formula & space group & case & theory & remark & result \\
\hline
Ti2C & Pnma & (100) surface, 5.0 Å film & BEEF-vdW & - & calculated band gap 0.00 eV \\
Sr4Ga2SiGeN2 & Pm & - & HSE06 & - & calculated band gap 0.55 eV \\
Mn3Ge(311) & No. 221 & 5.4 Å thick film & PBEsol & doubtful & mean distance to the nearest neighbour 2.462 Å; distance between the film's outermost nuclei 4.317 Å; shortest distance between two atoms 2.421 Å \\
Nb2SC MAX phase(11-20) & - & 6.5 Å thick film & AM05 & doubtful: it includes the strain energy of another functional's geometry & surface energy 2.23 J/m² \\